First-principles data

Pb₂CdSTe₂ in P-3m1 was studied in SCAN (remark: doubtful: it includes the strain energy of another functional's geometry), where its formation energy equals -0.44 eV per atom. Within PBEsol, spinel TiS₂ (+6.75% shear strain between [110] and [001]) is found to have a calculated band gap of 0.00 eV. Experiment gives unstrained TiS2 (C6, P-3m1) an optical gap of 0.7 eV (298 K, Ti1+xS2, x near 0). HfRhIrSn in F-43m was studied in LDA, where its density of states within about 0.2 eV of the Fermi level equals 0.752 states/eV per atom and its mean Fermi velocity equals 3.516 10⁵ m/s. BiSbOS₂ in Ima2 (on the lattice of YBiOS2) was studied in r2SCAN, where its calculated smallest direct gap equals 1.442 eV.